Computed values

r2SCAN+rVV10 run on BiSb7Te12 [C2/m] finished: per cent change in a-axis length for a unit-cell volume change of 1 per cent = 0.17, axial strain ε_b (%) at a volume strain of 1% = 0.17, percent change in lattice parameter c per 1% change in volume = 0.56